Simulation summary

compound  space group  case  theory  density [g/cm3]  crystal binding energy relative to isolated atoms [eV per atom]  electronic density of states at the Fermi level N(EF) [per eV per atom]  experiment
nickel diselenide  P6_3/mmc  -  r2SCAN+rVV10  5.95  3.73  0.458  NiSe2 (Pa-3): density 6.7948 g/cm³ (300 K)
Ba2SrGe2  Pm  without spin polarization  r²SCAN  4.79  3.36  0.147  -